Calculated properties

Task: estimate the PBE result for ordered Hg0.8Zn0.2Se in R3m (+2% uniaxial strain along [0001]).
Answer: strain energy 2.353 meV atom⁻¹ and uniaxial tensile stress (negative in compression) 1.202 GPa

Q: What does PET-OMat-S (machine-learned potential) give for NiCu4Al2 in R3m (+0.75% biaxial strain in the (0001) plane)?
A: The strain energy is 0.984 meV atom⁻¹ and the average in-plane stress (σxx + σyy)/2 (tensile > 0) is 1.663 GPa.

Q: What does LDA give for BaPbZr2O6 in Pmm2 (-1.5% uniaxial strain along [001])?
A: The strain energy is 2.224 meV atom⁻¹ and the uniaxial tensile stress (negative in compression) is -3.375 GPa.

Task: estimate the SevenNet-0 (machine-learned potential) result for Li2PtC2 in P-3m1 (-0.5% uniaxial strain along [11-20]).
Answer: strain energy 0.024 meV atom⁻¹ and uniaxial tensile stress (negative in compression) -0.107 GPa

Task: estimate the PET-OMat-S (machine-learned potential) result for HfSnO4 in Cmmm (+1.6% biaxial strain in the (010) plane).
Answer: strain energy 10.01 meV atom⁻¹ and average in-plane stress (σxx + σyy)/2 (tensile > 0) 7.613 GPa

Task: estimate the PBE result for ordered SnS0.25Se0.25Te0.5 in P2/m (+1.5% biaxial strain in the (001) plane).
Answer: strain energy 2.301 meV atom⁻¹ and average in-plane stress (σxx + σyy)/2 (tensile > 0) 0.883 GPa

Q: What does rigid-ion Morse (force field) give for cubic SrSnO3 in Pm-3m (+2% uniaxial strain along [111])?
A: The strain energy is 3.684 meV atom⁻¹ and the uniaxial tensile stress (negative in compression) is 4.382 GPa.

Task: estimate the PBE+D3(BJ) result for MgI2 in R-3m (-2.4% biaxial strain in the (0001) plane).
Answer: strain energy 7.975 meV atom⁻¹ and average in-plane stress (σxx + σyy)/2 (tensile > 0) -1.605 GPa

Task: estimate the MACE-MPA-0 (machine-learned potential) result for Ti2SO in Imm2 (+2% uniaxial strain along [100]).
Answer: strain energy 3.544 meV atom⁻¹ and uniaxial tensile stress (negative in compression) 4.143 GPa

Task: estimate the r2SCAN result for rocksalt LaN in Fm-3m (+3% shear strain between [110] and [001]).
Answer: strain energy 3.873 meV atom⁻¹ and stress in shear 2.254 GPa

Q: What does WC give for SrHfO3 in Imma (+3% biaxial strain in the (001) plane, other dimensions held)?
A: The strain energy is 26.81 meV atom⁻¹ and the average in-plane stress (σxx + σyy)/2 (tensile > 0) is 9.955 GPa.

Task: estimate the PET-MAD-S 1.6 (machine-learned potential) result for B3 HfN (+1% biaxial strain in the (110) plane).
Answer: strain energy 3.028 meV atom⁻¹ and average in-plane stress (σxx + σyy)/2 (tensile > 0) 3.082 GPa

Task: estimate the r2SCAN result for CaCu5-type YCu5 in P6/mmm (-1.5% biaxial strain in the (0001) plane, other dimensions held).
Answer: strain energy 6.491 meV atom⁻¹ and average in-plane stress (σxx + σyy)/2 (tensile > 0) -4.366 GPa

Q: What does r2SCAN give for BaTiO3 in Amm2 (+2.4% biaxial strain in the (100) plane, other dimensions held)?
A: The strain energy is 8.456 meV atom⁻¹ and the average in-plane stress (σxx + σyy)/2 (tensile > 0) is 4.420 GPa.

Q: What does PBE+D3(BJ) give for ordered MoSe1.5Te0.5 in P3m1 (+2.4% biaxial strain in the (0001) plane, other dimensions held)?
A: The strain energy is 14.38 meV atom⁻¹ and the average in-plane stress (σxx + σyy)/2 (tensile > 0) is 4.558 GPa.

Task: estimate the PET-OMat-S (machine-learned potential) result for Pb3SnRu2O9 in P4/mmm (+3% biaxial strain in the (001) plane).
Answer: strain energy 15.92 meV atom⁻¹ and average in-plane stress (σxx + σyy)/2 (tensile > 0) 6.142 GPa